Computed values

Formula & Space group & Case & Theory & Remark & Isotropic ²⁹Si hyperfine parameter A_iso [MHz] & b(²⁹Si) (A∥ = a + 2b) [MHz] \\
\hline
β-Si₃N₄ & - & technetium substitutional on silicon, charge +2, spin 1/2, about Cs symmetry, nucleus: Si with 4 N at 1.71 to 1.78 Å, 3.05 Å from the atom with the most spin & DD-PBE0 on HSE06 geometries & the isotropic part lacks core polarization & -27.0 & -2.55 \\
Si2N2O & Cmc21 & C on N's site next to C on N's site, charge 0, spin 1, about C1 symmetry, nucleus: Si with 1 O at 1.62 Å, 2 N at 1.72 to 1.73 Å and 1 C at 1.80 Å, 4.15 Å from the atom with the most spin & DD-PBE0 on HSE06 geometries & the isotropic part lacks core polarization & 18.2 & -0.65 \\
Si-I & - & tin–nickel complex (Sn_Si–Niᵢ), charge +1, spin 1/2, about Cs symmetry, nucleus: Si with 4 Si at 2.34 to 2.47 Å and 1 Ni at 2.37 Å, 2.37 Å from the atom with the most spin, mean of 2 alike & PBEsol on HSE06 geometries & sensitive to the k-mesh; the isotropic part lacks core polarization & 1.16 & -2.08 \\
low quartz (SiO₂) & - & carbon–zirconium complex (C_Si–Zr_Si), charge +1, spin 1/2, about C1 symmetry, nucleus: Si with 4 O at 1.60 to 1.63 Å, 3.4 Å from the atom with the most spin & r2SCAN on HSE06 geometries & the isotropic part lacks core polarization & 2.08 & -0.54 \\
HfSiO4 & I41/amd & Co on Hf's site, charge -1, spin 2, about C2v symmetry, nucleus: Si with 4 O at 1.61 to 1.62 Å, 2.79 Å from the atom with the most spin & HSE06 hybrid DFT & the isotropic part lacks core polarization & 2.90 & -0.57 \\
zinc-blende SiGe & F-43m & Sn on Ge's site next to a vacancy of Si, an ordered alloy, charge -1, spin 1/2, about Cs symmetry, nucleus: Si with 4 Ge at 2.40 to 2.46 Å, 4.54 Å from the atom with the most spin & DD-PBE0 on HSE06 geometries & sensitive to the k-mesh; the isotropic part lacks core polarization & 3.22 & 0.68 \\
4H-SiC & P63mc & Cl on C's site next to Ti on Si's site, 4H polytype, charge +1, spin 1, on the quasi-cubic site of C and the quasi-cubic site of Si, about Cs symmetry, nucleus: Si with 4 C at 1.88 to 1.90 Å, 5.68 Å from the atom with the most spin & PBEsol on HSE06 geometries & the ground state is unsure; the isotropic part lacks core polarization & -46.2 & -0.76 \\
monoclinic ZrO₂ & P2₁/c, #14 & germanium–silicon complex (Ge_Zr–Si_Zr), charge -1, spin 1/2, about C1 symmetry, nucleus: Si with 4 O at 1.65 to 1.71 Å, part of the defect, 3.95 Å from the atom with the most spin & HSE06 hybrid DFT & this charge is never the stable one; the isotropic part lacks core polarization & -2.75 & 0.22 \\
argutite (GeO₂) & - & gallium–silicon complex (Ga_Ge–Si_Ge), charge 0, spin 1/2, about Cs symmetry, nucleus: Si with 6 O at 1.74 to 1.84 Å, part of the defect, 1.84 Å from the atom with the most spin & r2SCAN on HSE06 geometries & the isotropic part lacks core polarization & 17.3 & -0.20 \\
o-HfO₂ & Pca2₁, #29 & fluorine–silicon complex (F_O–Si_Hf), charge 0, spin 1/2, on the O site with 3 Hf at a mean 2.10 Å, about C1 symmetry, nucleus: Si with 3 O at 1.69 to 1.72 Å, part of the defect and with the most spin & DD-PBE0 on HSE06 geometries & this charge is never the stable one; the electron may be partly the host's own; the isotropic part lacks core polarization & -1695 & -57.3 \\